Calculated properties

HSEsol predicts that Cu16Zn8InSn7HTe7Se24 [Cm] has a mass density of 5.80 g cm⁻³ and an energy above the convex hull of competing phases of 47 meV per atom. r2SCAN meta-GGA gives scandium thorium nitride (Sc2ThN3) [P-3m1] an incompressibility of 184 GPa. HSE06 hybrid DFT predicts that NaTaTe2 [P63/mmc] has a computed band gap of 0.83 eV. HSE06 hybrid DFT gives LaB3O6 [C2/c] a net spin moment of 0.00 μ_B/atom. r²SCAN+rVV10 predicts that In2AlN3 [Cc] has a mass density of 6.11 g cm⁻³, an energy above the convex hull of competing phases of 39 meV per atom and an atomization energy per atom of 4.53 eV per atom. GW (G₀W₀@r²SCAN) predicts that Cd2Zn2PSe2I [Pc] (start: r²SCAN) has a computed band gap of 2.38 eV. HSE06 hybrid DFT predicts that barium hafnium oxide (Ba2HfO4) [I4/mmm] has a V/N of 16.7 Å3/atom. r²SCAN+rVV10 predicts that KNa3Pb4Te2Se4 [R-3m] has a computed band gap of 1.31 eV. r2SCAN meta-GGA predicts that silver magnesium gallium selenide (AgMg6GaSe8) [P-42m] has a computed band gap of 2.17 eV. r2SCAN meta-GGA predicts that Ni2SiP3 [P21] has an incompressibility of 146 GPa. the study of adsorption in HSE06+D4 (starting from r²SCAN+rVV10's structures) gives the (100) surface of Ba4Pu2HfO10 [P21/c] (slab: large) a CO adsorption energy (HSE06+D4) of -0.92 eV. r2SCAN meta-GGA predicts that a (211) slab of zirconium titanium germanide (Zr4TiGe3) [I4/mcm] has a work function Φ of 3.24 eV. r2SCAN meta-GGA predicts that a (01-1) slab of lithium gallium niobium oxide (Li7GaNb2O10) [P-1] has an ionization potential of 5.97 eV. r2SCAN meta-GGA gives Ba3GeO [R-3] a V/N of 33.9 Å3/atom. r2SCAN meta-GGA gives HfAl2 [Cmmm] a mass density of 7.38 g cm⁻³, an energy above the convex hull of competing phases of 46 meV per atom, an atomization energy per atom of 5.01 eV per atom and a D(E_F) of 0.28 per eV per atom. Experimentally, HfAl2 (P63/mmc) has a density of 7.532 g/cm³ (X-ray). r²SCAN+rVV10 gives the (001) surface of Y2Bi4O8Te [P42/mcm] (remark: perhaps lowered by a distortion) an E_surf of 0.70 J m-2. r²SCAN+rVV10 gives a (110) slab of aluminum tungsten oxide (AlWO4) [C2/m] (against: TiO2) a semilocal ionisation potential IP = E_vac − E_V of 5.98 eV and a CBM depth below vacuum (semi-local functional) of 4.57 eV. r2SCAN meta-GGA gives a (130) slab of thorium hafnium nitride (ThHf2N4) [Cmcm] an E_surf of 1.34 J m-2. HSE06 hybrid DFT predicts that TlGaO3 [Pnma] has a computed direct band gap of 1.68 eV and a computed band-gap energy (incl. SOC) of 1.68 eV. r2SCAN meta-GGA gives strontium cobalt silicide (Sr5Co16Si8) [Cmmm] an elastic shear modulus of 21 GPa and a modulus of elasticity of 53 GPa. r²SCAN+rVV10 gives CsRbWMo2Tc3Sb3Se3 [P21/m] a computed band gap of 0.14 eV. DFT (PBEsol) predicts that scandium indium nitride (Sc2InN) [P63/mmc] has an incompressibility of 108 GPa. r2SCAN meta-GGA predicts that the Th-Ir-In compound ThIrIn [P-62m] has a net spin moment of 0.00 μ_B/atom. r2SCAN meta-GGA predicts that magnesium indium nitride (MgIn2N2) [R-3m] has a V/N of 14.6 Å3/atom. r2SCAN meta-GGA gives the (0001) surface of K3Pd8Hg [P63/mmc] an E_surf of 0.71 J m-2. HSEsol gives Zn30OTe23S6 [P1] a V/N of 25.3 Å3/atom. r2SCAN meta-GGA gives V_Nd[0] in neodymium osmium boride (Nd2Os3B5) [C2] (Nd-rich growth conditions) a formation enthalpy of 3.53 eV. r²SCAN+rVV10 predicts that silver aluminum sulfide (Ag3Al5S9) [P1] has a net spin moment of 0.00 μ_B/atom. r²SCAN+U predicts that La2CoFeO6 [R-3] has a spontaneous magnetization of 0.50 T and an energy change from FM to the most stable non-FM ordering of 35 meV per magnetic atom. r²SCAN+rVV10 predicts that potassium magnesium mercury iodide (K47Mg8Hg2I63) [Pmm2] has a computed band gap of 1.57 eV. r2SCAN meta-GGA predicts that the (80-1) surface of Ca9Ge2S8 [Cm] (remark: may be polar) has an E_surf of 0.50 J m-2. r2SCAN meta-GGA gives Nb2Mo2Co3NiSi4 [P1] a heat of formation of -0.54 eV per atom.